Calculated properties

Calculations on Mg$_5$Bi$_2$ (space group C2/c, monoclinic) with r2SCAN+rVV10 yield an electrons per atom (filled shells, Bi 6s) of 1.9, a band centre from the Fermi level (filled shells, Bi 6s) of -11.40 eV, an electrons per atom (filled shells, Bi 6p) of 4.5 and a band centre from the Fermi level (filled shells, Bi 6p) of -3.08 eV.